Simulation summary

r2SCAN+rVV10 run on amorphous InGaZnO4 surface with an OH density of 6.9 nm⁻², reaction O-AlMe2* + H2O → O-AlMe(OH)* + CH4 (co-reactant's ligand exchange; following O-H* + AlMe3 → O-AlMe2* + CH4; the grafted Al is bonded to one O and one OH of the surface), in-plane supercell area 1.16 nm² (remark: one patch of a glass that a learned potential made; other bonds change too) finished: bond distance of the new Al-O bond in the product state = 1.74 angstrom, bond distance of the new H-O bond in the product state = 0.97 angstrom
r2SCAN+rVV10 run on methylated amorphous SiO2 with 2.8 × 10¹⁴ Si-CH3/cm² and 1.4 × 10¹⁴ OH/cm² (SiOCH model), reaction O-H* + AlMe2(OiPr) → O-AlMe(OiPr)* + CH4 (AlMe2(OiPr) = isopropoxodimethylaluminium), in-plane cell area 1.45 nm² (remark: one patch of a glass that a learned potential made; the slab may have a lower form) finished: product-state length of the newly formed Al–O bond = 1.70 angstrom